Simulation summary

Task: estimate the r²SCAN result for a nearest-neighbor Al<sub>Si</sub>–V<sub>O</sub> pair in alpha-quartz silicon dioxide (charge -1, atom: Si with 3 O at 1.66 to 1.67 Å and 1 Al at 2.51 Å, 1.4 Å from the defect).
Answer: QTAIM atomic charge of Si in the ground state 1.78 e and Δq<sub>Bader</sub>(Si) relative to the pristine bulk -1.45 e

Task: estimate the r²SCAN on HSE06 geometries result for a V<sub>Ga</sub> center in beta-gallium(III) oxide (charge -1, spin 1, on the Ga site with 4 O at a mean 1.84 Å, about C2h symmetry, nucleus: Ga with 6 O at 1.93 to 2.10 Å, 3.47 Å from the atom with the most spin, mean of 2 alike) (remark: the isotropic part lacks core polarization; in a test radical the isotropic part was over 25% off the all-electron value).
Answer: A<sub>iso</sub>(⁶⁹Ga) -1.77 MHz and b(⁶⁹Ga) (axial hf term, A∥ = a + 2b) 0.21 MHz

Q: What does r²SCAN+rVV10 give for antipolar orthorhombic Hf<sub>0.5</sub>Zr<sub>0.5</sub>O<sub>2</sub> (space group Pbca) in which lanthanum and titanium substitute for 6.25% and 3.12% of the cations, respectively, and 1.56% of the oxygen sites are left empty to compensate (relaxed lattice parameters and positions (zero stress), one Zr<sub>15</sub>Hf<sub>14</sub>La<sub>2</sub>TiO<sub>63</sub> SQS, no configurational averaging)?
A: The effective coordination number (ECN) of Ti is 6.3, the mean interatomic distance from Ti to its bonded neighbors is 2.037 Å, the effective coordination number (ECN) of O is 3.3 and the mean interatomic distance from O to its bonded neighbors is 2.138 Å.

Task: estimate the HSE06 result for Sc6Pb5 (space group Ibam) (r2SCAN structure, axes c < a < b).
Answer: G/A (ballistic) across (001) 0.161 ×10¹⁵ S/m², G/A (ballistic) across (100) 0.164 ×10¹⁵ S/m², G/A (ballistic) across (010) 0.159 ×10¹⁵ S/m², G/A (ballistic) across (110) 0.169 ×10¹⁵ S/m², G/A (ballistic) across (101) 0.168 ×10¹⁵ S/m² and G/A (ballistic) across (011) 0.168 ×10¹⁵ S/m²

Q: What does harmonic transition-state theory on r²SCAN+rVV10//rev-vdW-DF2 give for N(CH<sub>3</sub>)<sub>2</sub> transfer from adsorbed Al(N(CH<sub>3</sub>)<sub>2</sub>)Cl to the Al/Sc-terminated Al<sub>3</sub>Sc(111) surface leaving adsorbed AlCl (remark: the same calculation in rev-vdW-DF2 missed its lab check on barriers)?
A: The lg(k<sub>fwd</sub>/s⁻¹) at 200 °C is 5.8, the lg(k<sub>fwd</sub>/s⁻¹) at 300 °C is 7.1, the lg(k<sub>fwd</sub>/s⁻¹) at 400 °C is 8.1 and the log10 of the reverse rate constant in s⁻¹ at 300 °C, per site at unit coverages is 9.5.

Task: estimate the PBEsol result for Sb on Al's site in zinc-blende AlP (space group F-43m) (neutral) (remark: from a small supercell, whose images affect the defect strongly).
Answer: Sb–P interatomic distance (4 closest P neighbours) 2.64 Å

Task: estimate the HSE06 (partly with r²SCAN force constants) + T-matrix and Boltzmann transport result for a Fe<sub>B</sub> center in cubic boron arsenide (q = +1, defect density 1×10²⁰ cm⁻³, without phonon-carrier scattering) (remark: the same calculation in r2SCAN missed its lab check on dopants that give free carriers; from a small supercell, whose images affect the defect strongly).
Answer: lattice thermal conductivity κ<sub>L</sub> at 300 K in the mass-only approximation for defect scattering 348 W/m-K and lattice thermal conductivity at 300 K with defect scattering from force-constant changes only 204 W/m-K

Task: estimate the r²SCAN+rVV10 with spin–orbit coupling result for an adatom of Bi on free-standing monolayer 2H-MoTe2 (remark: its spin or shape changed in this method; such values missed their lab check).
Answer: (0/+1) donor level above the valence band 0.07 eV, (0/+1) donor level below the conduction band 0.96 eV and ε(+1/0) vs. vacuum -4.87 eV

Q: What does r²SCAN+rVV10 give for a free-standing (110) slab of monoclinic (P21/c) Hf<sub>0.5</sub>Zr<sub>0.5</sub>O<sub>2</sub> with 8 cation layers (cations ordered in alternating Hf and Zr planes, 5 H<sub>2</sub>O per surface, in-plane cell area 38 Å²) (remark: not checked against measurements)?
A: The surface stress along the 5.27 Å cell edge (tensile positive) is 0.04 N/m, the transverse surface stress (90° to the 5.27 Å cell axis, tensile > 0) is -0.32 N/m and the absolute value of the shear surface stress τ<sub>xy</sub> with x parallel to the 5.27 Å lattice vector is 0.33 N/m.

Q: What does transition-state theory on r²SCAN+rVV10 (no better than guessing on published processes) give for the initial uptake of tetrakis(ethylmethylamido)hafnium after the inhibitor acetylacetone (enol) (100 Pa; a full layer wherever it stays) on clean W(110) vs. a-Si<sub>3</sub>N<sub>4</sub> bearing 4.3 NH<sub>2</sub>/nm² and 4.3 NH/nm² (precursor pressure at the surface 10 Pa) (remark: this method missed its lab check on sticking probabilities; first steps on ideal surfaces, not a film's selectivity; one patch of a glass that a learned potential made; the slab has a lower form; this approach missed its lab check on selectivity)?
A: The log10(R_W(110)/R_Si<sub>3</sub>N<sub>4</sub>) for uptake at 150 °C is -23.4, the log10(R_W(110)/R_Si<sub>3</sub>N<sub>4</sub>) for uptake at 250 °C is -19.6 and the log10(R_W(110)/R_Si<sub>3</sub>N<sub>4</sub>) for uptake at 350 °C is -16.8.

Task: estimate the HSE06 result for a Si<sub>N</sub> center in wurtzite aluminum nitride (space group #186) (charge 0, spin 1/2, about C1 symmetry, nucleus: Al with 4 N at 1.87 to 1.90 Å, 4.84 Å from the atom with the most spin, mean of 2 alike).
Answer: net spin within the atom's Voronoi cell 0.006 electrons, integrated s spin density inside the atomic PAW sphere 0.001 electrons, p-projected spin magnetization within the atom's PAW sphere 0.003 electrons and atomic d spin population ρ<sub>d</sub> (PAW sphere) 0.002 electrons

Q: What does r²SCAN+rVV10 give for a free-standing (110) film of 8 cation layers cut from tetragonal (P42/nmc) ZrO2 (indexed on a 3.6 × 3.6 × 5.2 Å cell, with 2 × (O replaced by 2 F) on each face per 26 Å² cell) (remark: not checked against measurements; it may have no barrier to the lower form; only metastable; the k-mesh can miss a band edge)?
A: The ionization energy averaged over both surfaces is 7.95 eV, the χ (mean of both faces) is 3.49 eV and the computed bandgap energy (counting any surface states) is 4.46 eV.

Task: estimate the r²SCAN result for tetragonal (P42/nmc) HfO2 with Al on 6.25% of the cation sites and Nb on 6.25% of the cation sites (stress-free, one quasi-random Hf28Al2Nb2O64 cell) (remark: not checked against measurements; the tetragonal cell is distorted, and is tetragonal only on average; the cell is held, and may deform if free).
Answer: average ion-clamped dielectric constant ε<sub>∞</sub> 4.65

Q: What does PBEsol + Landauer transport give for the bcc Mo(110) / fcc Ir(111) junction (the lowest in energy of 3 small samples, listed from the bottom up, matched at 14:15 surface cells, strained by up to 1.1%, each crystal's close-packed rows turned from the last one's by 11°, with about 25% of the atoms exchanged at random between the two interfacial planes) (remark: the same calculation in r2SCAN missed its lab check on sharp joins of pure metals; the mixing is imposed, and needn't be stable)?
A: The Sharvin-corrected specific resistance is 0.931 fΩ m², the 1 − T̄ for electrons incident from the lower Mo (T̄ = mean transmission probability) is 48.4 %, the mean electron reflectivity seen from the upper Ir is 67.4 % and the conductance per area from the Landauer formula is 0.6220 ×10¹⁵ S/m².

Q: What does r²SCAN give for an O atom (bonded to 1 In, 1 Ga and 1 Zn; 2.56 Å from the defect) at an O vacancy holding two H (charge 0; as two H on metals; the missing O was bonded to 2 In, 1 Ga and 1 Zn; nearest metals Ga at 1.7 Å, Zn at 2.1 Å, In at 2.5 Å, In at 2.8 Å and Ga at 2.9 Å) in low-density a-InGaZnO<sub>4</sub> (ρ = 5.53 g/cm³) (remark: not checked against measurements; a learned potential made the glass; with the core hole its sign may differ)?
A: The initial-state contribution to the O 1s binding energy shift from the average over O atoms in the defect-free film is -0.23 eV and the initial-state ΔBE(O 1s) vs. the same atom without the defect is 0.02 eV.

Q: What does HSE06 give for a Sb<sub>As</sub> center in zinc blende gallium(III) arsenide (chemical potentials referenced to the elemental phases) (remark: not checked against measurements)?
A: The formation energy with the Fermi level at midgap is 0.68 eV, the favored charge state for the Fermi level at the gap center is 0.00 e and the defect formation energy ΔH<sub>D</sub>,q (q = 0, E<sub>F</sub> = E<sub>V</sub>) is 0.68 eV.